First-principles data

Crystal & Symmetry & System & Method & Remark & Density of states within about 0.4 eV of the Fermi energy [states/eV per atom] \\
\hline
HfSb2 & P4/nmm & neutral Sb vacancy (5-fold site), 24-atom cell & HISS & - & 0.287 \\
β-elemental mercury & I4/mmm, #139 & neutral mercury interstitial ($\mathrm{Hg_{i}}$), 32-atom simulation cell & HSE12s & doubtful & 0.241 \\
Sn$_2$NiCa$_2$ & C2/m, #12 & neutral vacancy on the nickel sublattice (VNi), 30-atom simulation cell & HSE06 & - & 0.403 \\
TaHfSi & Ima2, #46 & - & LDA & - & 0.523 \\